DFT results

AuBiSb [C2, No. 5] by r2SCAN+rVV10 → Au-site V$_{zz}$ 25.8 ×10²¹ V/m², quadrupole asymmetry parameter for gold 0.11, magnitude of e²qQ/h at the Au site 341 MHz, frequency of the uppermost Au NQR line 171 MHz
W$_2$MoS$_6$ [P3m1, No. 156], free holes by HSE06 + spin-orbit coupling → (S²σ/τ)_max at T = 300 K subject to abs(S) ≥ 100 μV/K 2.9 ×10¹⁰ W/(m K² s), (S²σ/τ)_max at T = 600 K subject to abs(S) ≥ 100 μV/K 7.4 ×10¹⁰ W/(m K² s)
TiNbMoCo [F$\bar{4}$3m, No. 216] by r2SCAN + spin-orbit coupling → magnetocrystalline anisotropy constant -0.29 MJ/m³, magnetic anisotropy energy (MAE) -0.11 meV per magnetic atom
MgHf$_2$O$_5$ [Cmcm, No. 63], magnesium on the hafnium site, defect formation energy minimized over growth conditions by r2SCAN with HSE06 band edges (remark: further charges may be stable) → formation energy with the Fermi level at midgap 0.14 eV
ThBrCl [P3m1, No. 156] by r2SCAN+rVV10 → calculated band gap E$_g$ 0.4 eV
Ni$_2$PdPtGe$_2$ [P4mm, No. 99] by DFT-r2SCAN → Pt-site V$_{zz}$ -13.0 ×10²¹ V/m², quadrupole asymmetry parameter for platinum 0.00
ordered AgGaSe$_{0.5}$S$_{1.5}$ [C2, No. 5] by DFT-r2SCAN → polaron-renormalised hole mass 0.76 mₑ
Ni5SnTe2 [I4/mmm] by r2SCAN + spin-orbit coupling → orbital contribution to the Te magnetic moment with spins oriented along the c axis 0.003 μB, orbital magnetic moment of tellurium with spins along the a axis 0.001 μB
monoclinic BiMnO$_3$ [C2/c, No. 15] by HSEsol → net magnetization 0.8 Bohr magnetons per atom; vs observed: saturation moment per atom 0.72 μB (monoclinic perovskite)
VCrFeGa [F-43m] by DFT-r2SCAN → avg. Bader charge (V) 0.65 e, avg. Bader charge (Cr) 0.18 e, avg. Bader charge (Fe) -0.36 e, avg. Bader charge (Ga) -0.48 e
Ti$_5$Fe$_4$Pt [P4/mmm, No. 123] by DFT-r2SCAN → Pt-site V$_{zz}$ -14.0 ×10²¹ V/m², quadrupole asymmetry parameter for platinum 0.00
Ag$_3$AsSe$_4$ [I$\bar{4}$2m, No. 121] by HSE06 + spin-orbit coupling → thermopower of the undoped material at 300 K assuming DOS-proportional scattering -928 μV/K, thermopower of the undoped material at 600 K assuming DOS-proportional scattering -444 μV/K, thermopower of the undoped material at 900 K assuming DOS-proportional scattering -281 μV/K
SrAl$_2$Se$_4$ [Cccm, No. 66], mobile electrons by r2SCAN + spin-orbit coupling → S (300 K, doping 1e+21 cm⁻³) -55 μV/K
Ba3Sn2O7 [I4/mmm], Sn on Ba's site, site 4e at 0 0 0.19, in the growth that favours it most by r2SCAN with HSE06 band edges (remark: further charges may be stable) → formation energy in the +1 charge state with the Fermi level at the valence band maximum 0.28 eV
Ni9RuGa2 [P4/mmm] by r2SCAN + spin-orbit coupling → orbital contribution to the Ru magnetic moment with spins oriented along the c axis 0.057 μB, orbital magnetic moment of ruthenium with spins along the a axis 0.053 μB
Li$_2$NbO$_3$ [P$\bar{1}$, No. 2] by DFT-r2SCAN → K$_0$ 129 GPa
Ni$_2$IrGa [P4/mmm, No. 123], recoil-free γ-ray resonance absorption by iridium-193 by DFT-r2SCAN → quadrupole splitting (QS) at the Ir site -2.85 mm/s, Ir-site V$_{zz}$ -18.5 ×10²¹ V/m², quadrupole asymmetry parameter for iridium 0.00
LaScS3 [Pnma] by r2SCAN + spin-orbit coupling → σ/τ at zero doping and T = 900 K 2e-05 ×10¹⁸ per Ω m s
Co$_7$Ni$_9$ [Pm$\bar{3}$m, No. 221] by DFT-r2SCAN → ⟨V$_{Bader}$⟩(Co) 10.7 Å^3, ⟨V$_{Bader}$⟩(Ni) 11.1 Å^3
YZnGe [P6$_3$/mmc, No. 194], free holes by r2SCAN + spin-orbit coupling (remark: The undoped crystal's own electrons and holes change the coefficient by 10 μV/K or more up to 10²¹ per cm³ at 300 K, up to 10²¹ at 600 K and up to 10²¹ at 900 K, and the second set's often at heavier doping and lower temperature too. Those values, of which some even have their sign reversed, hang on the overlap, and on giving electrons and holes the same relaxation time. r2SCAN can close a real gap. HSE06 gives these bands no gap) → S (300 K, doping 1e+18 cm⁻³) -8 μV/K, S (300 K, doping 1e+19 cm⁻³) -8 μV/K
ScAlCr$_2$S$_6$ [R3, No. 146] by r2SCAN + spin-orbit coupling → magnetocrystalline anisotropy constant -0.0098 MJ/m³, magnetic anisotropy energy (MAE) -0.0055 meV per magnetic atom
K2ZrSi3O9 [P63/m], Nb on Zr's site by r2SCAN with HSE06 band edges → ZPL energy for hole capture by the 0 charge state 4.49 eV, relaxation energy E$_{rel}$ (hole capture, initial charge 0) 1.13 eV, mean phonon energy E$_{ph}$ for capture of a hole by the 0 charge state 102 meV, HR factor S, lower limit (h⁺ capture, charge state 0) 11.1, classical energy barrier for hole capture by multiphonon emission at charge 0 2.51 eV, E$_{em}$ (radiative h⁺ capture, initial charge 0) 3.37 eV
Sr2AlNbO6 [Fm-3m], at 600 K by DFT-r2SCAN → phonon frequency at 50% of cumulative κ$_{lat}$ (grain size 100 nm) 171 cm-1, phonon frequency at 90% of cumulative κ$_{lat}$ (grain size 100 nm) 405 cm-1
Sr6Sn2N [Fm-3m] by DFT-r2SCAN → n(Sn 5s) per atom summed over filled states 1.7, normalized first moment of the occupied Sn 5s projected density of states about the VBM -6.51 eV, n(Sn 5p) per atom summed over filled states 4.4, normalized first moment of the occupied Sn 5p projected density of states about the VBM -1.10 eV, n(N 2p) per atom summed over filled states 4.9, normalized first moment of the occupied N 2p projected density of states about the VBM -2.50 eV